Formula, Symmetry, System, Theory, Remark, Result
Lu2CoCuO6, R-3, on the lattice of La2CoCuO6, HSE06, -, largest spin moment on one atom 0.905 μB
MgSiO3 post-perovskite, Cmcm, at 4.5 GPa, LAK, -, median energy of the optical transitions 15.02 eV
Pb2MgSe3, Immm, "+3% biaxial strain in the (001) plane, other dimensions held", HSE06, -, mean electron mass 0.21 electron masses
Ni2CuTi5, Imm2, -, r2SCAN+rVV10, -, density of states within about 0.2 eV of the Fermi level 1.346 states/eV per atom
CoTiRhSe4, Cm, -, PET-OMat-S (machine-learned potential), -, shear modulus (Hill average) 33.85 GPa; Young's modulus (Hill average) 86.00 GPa; Poisson's ratio (Hill average) 0.270; longitudinal speed of sound in a polycrystal 3.945 km/s; transverse speed of sound in a polycrystal 2.213 km/s; elastic Debye temperature 279.6 K
CoGe2, Cmce, +2% uniaxial strain along [100], CHGNet 0.3.0 (machine-learned potential), -, volume 14.7 Å³ per atom
MnGeI4, C2/m, -, r2SCAN+rVV10, -, volume 34.6 Å³ per atom
NaLi2AcP2, P-3m1, -1.6% uniaxial strain along [0001], HSE06, -, calculated band gap 1.48 eV
HfCoGe, Pnma, +1.5% uniaxial strain along [010], LDA, -, density of states within about 0.4 eV of the Fermi level 0.711 states/eV per atom
Pt4Ni3PdAu4Al4, I4mm, -, HSE06, -, energy of formation -0.58 eV per atom
In3GaAl2As6, Cm, -, SevenNet-l3i5 (machine-learned potential), -, lowest optical phonon at the zone centre (negative if imaginary) 47.62 cm⁻¹
Fe13Ge3, Pm-3m, -, r2SCAN, -, net moment 2.09 μB per atom
VSe2, P-3m1, spins alternating (10-11) planes, vdW-DF-C09, -, calculated band gap 0.00 eV
Sr2ScNbO6, P4/mbm, -, SevenNet-l3i5 (machine-learned potential), -, energy of formation -3.03 eV per atom
Pd2Ge, P6_3/mmc, -, r2SCAN, -, energy of formation -0.38 eV per atom
ScSbSe3, -, sheet, LDA, -, hole mass (harmonic mean over directions) 0.385 m_e
UNi5Si3, P4/mmm, -, PBEsol, -, elastic constant C33 262.0 GPa; elastic constant C44 112.4 GPa; Poisson's ratio (Hill average) 0.324; longitudinal speed of sound in a polycrystal 5.684 km/s; transverse speed of sound in a polycrystal 2.898 km/s; elastic Debye temperature 414.7 K
Ti2CN, C2/m, -3% uniaxial strain along [100], PBEsol, -, "density of states within about 0.2 eV of the Fermi level 0.304 states/eV per atom; energy relative to the unstrained cell 13.76 meV/atom; uniaxial stress, positive in tension -14.63 GPa"
HgZnTe2, P3m1, -, vdW-DF2, -, volume 36.6 Å³ per atom
C10H4Br4N2, Cc, at 2 GPa, r2SCAN-L, -, calculated smallest direct gap 3.191 eV
Cr3FeAl4, P4/mmm, -, TASK, not the ground state, calculated band gap 0.00 eV
HfSnS2Te2, P-3m1, -1% biaxial strain in the (0001) plane, r2SCAN+D3(BJ), doubtful, energy relative to the unstrained cell 2.139 meV/atom
GdTe2, P4/nmm, "+2% uniaxial strain along [001], other dimensions held", PET-OMat-S (machine-learned potential), -, "energy relative to the unstrained cell 3.318 meV/atom; uniaxial stress, positive in tension 1.706 GPa"
NiAs-type NbS, P63/mmc, "+3% uniaxial strain along [1-100], other dimensions held", PBEsol, -, "density of states within about 0.2 eV of the Fermi level 0.665 states/eV per atom; mean Fermi velocity 5.173 10⁵ m/s; energy relative to the unstrained cell 10.61 meV/atom; uniaxial stress, positive in tension 7.434 GPa"